Calculated properties

According to GGA-PBEsol, Zn2(NH2)F3 (space group Cm, no. 8) has a formation enthalpy of -1.46 eV atom⁻¹.
According to r2SCAN+D4, AgC5N6H3 (space group P2_1/c, no. 14) has a formation enthalpy of 0.20 eV atom⁻¹.
According to r2SCAN+rVV10, the lithium lutetium telluride Li3Lu2Te4 (space group R-3m, no. 166) has a formation enthalpy of -1.28 eV atom⁻¹.
At the r²SCAN level, the mercury lead selenide Hg26Pb15Se11 (space group P4/mmm, no. 123) shows a formation enthalpy of -0.26 eV atom⁻¹.
According to rev-vdW-DF2, thallous chloride (TlCl) (space group Cmcm, no. 63) has a formation enthalpy of -1.11 eV atom⁻¹. Measurements on TlCl (cubic, Pm-3m) find a formation enthalpy of -204 kJ/mol (298 K).
According to r2SCAN+rVV10, In2ZrS4Br2 (space group C2/m, no. 12) has a formation enthalpy of -1.13 eV atom⁻¹.
According to r²SCAN, the silver tantalum niobium oxide Ag2TaNbO6 (space group P2_1/c, no. 14) has a formation enthalpy of -2.15 eV atom⁻¹.
According to r2SCAN+rVV10, RbHIBr (space group R3m, no. 160) has a formation enthalpy of -0.94 eV atom⁻¹.
At the r2SCAN+rVV10 level, orthorhombic ruthenium diboride shows a formation enthalpy of -0.31 eV atom⁻¹.
According to r2SCAN+rVV10, Al9BAsN9 (space group P3m1) has a formation enthalpy of -1.47 eV atom⁻¹.
At the r²SCAN level, K3LuSi2O6(OH)2 (space group P-1, no. 2) shows a formation enthalpy of -2.58 eV atom⁻¹.
According to r2SCAN+rVV10, Mg2ScNbO6 (space group R3) has a formation enthalpy of -3.24 eV atom⁻¹.
According to r²SCAN, the sodium bismuth oxide Na5BiO5 (space group C2/m, no. 12) has a formation enthalpy of -1.51 eV atom⁻¹.
At the r²SCAN level, the barium silver copper sulfide BaAgCuS2 (space group I-4m2, no. 119) shows a formation enthalpy of -1.01 eV atom⁻¹.
According to r²SCAN, the potassium cadmium indium arsenide K3Cd2In2As4 (space group I-4m2, no. 119) has a formation enthalpy of -0.45 eV atom⁻¹.
According to r²SCAN, Ba3LuSb2O9 (space group I4/mmm, no. 139) has a formation enthalpy of -2.70 eV atom⁻¹.
At the HSE level, the hafnium platinum zinc antimonide Hf3Pt3ZnSb2 (space group Imm2, no. 44) shows a formation enthalpy of -1.06 eV atom⁻¹.
According to r²SCAN, the sodium tin antimonide Na5SnSb (space group R3m, no. 160) has a formation enthalpy of -0.32 eV atom⁻¹.
At the r²SCAN level, the potassium copper antimonide K3Cu3Sb2 (space group R-3m, no. 166) shows a formation enthalpy of -0.30 eV atom⁻¹.
According to HSE, the scandium aluminum boride Sc3AlB (space group Pm-3m, no. 221) has a formation enthalpy of -0.35 eV atom⁻¹.
At the r²SCAN level, CsAlTiO4 (space group Imm2) shows a formation enthalpy of -3.06 eV atom⁻¹.
According to r²SCAN, the vanadium iridium boride V3IrB4 (space group I-4m2, no. 119) has a formation enthalpy of -0.77 eV atom⁻¹.
At the r²SCAN level, the strontium rhodium iridium boride Sr2Rh2Ir3B4 (space group C2/m, no. 12) shows a formation enthalpy of -0.66 eV atom⁻¹.
At the r2SCAN+rVV10 level, the lithium bismuth copper chloride Li2BiCuCl6 (space group R3, no. 146) shows a formation enthalpy of -1.44 eV atom⁻¹.
According to r²SCAN, MgCd2P2 (space group P-3m1) has a formation enthalpy of -0.32 eV atom⁻¹.
At the r²SCAN level, Mg4CuTl5 (space group P4/m) shows a formation enthalpy of 0.02 eV atom⁻¹.
According to r²SCAN, the lutetium scandium sulfide LuScS2 (space group I4_1/amd, no. 141) has a formation enthalpy of -2.09 eV atom⁻¹.
At the r²SCAN level, Fe2N (space group Pnnm) shows a formation enthalpy of 0.00 eV atom⁻¹. In experiments on Fe2N (ζ orthorhombic, Pbcn), the formation enthalpy is -0.9 kcal/mol.
At the r2SCAN+rVV10 level, LuAgS2 (space group I41md) shows a formation enthalpy of -1.50 eV atom⁻¹.
At the r²SCAN level, the Li-Ru-Al compound Li5Ru2Al4 (space group R-3m, no. 166) shows a formation enthalpy of -0.34 eV atom⁻¹.
According to r²SCAN, the lithium magnesium antimonide Li2MgSb (space group F-43m, no. 216) has a formation enthalpy of -0.35 eV atom⁻¹.
At the DFT-LDA level, the Sr-Pb compound SrPb (space group Pm-3m, no. 221) shows a formation enthalpy of -0.59 eV atom⁻¹.